Computed values

- tetragonal PbTiO3 [P4mm], V substituting for Ti, 8.33% V: LDA+U total magnetization of the cell 1 μB, largest single-site spin moment (m_max) 0.975 μB
- AgNCO [P21/m], As substituting for O, 1 in 8: LDA total magnetization of the cell 0.901 μB, largest single-site spin moment (m_max) 0.342 μB